First-principles data

DFT-r2SCAN predicts that orthorhombic GeSc3Se2 in Immm has a theoretical density of 4.89 g/cc, a decomposition energy (negative if stable) of -19 meV/atom and a Fermi-level density of states of 0.31 per eV per atom. DFT-r2SCAN predicts that YMgPd in P-62m has a theoretical density of 5.61 g/cc, a decomposition energy (negative if stable) of -18 meV/atom, a cohesive energy of 4.00 eV atom⁻¹ and a Fermi-level density of states of 0.83 per eV per atom.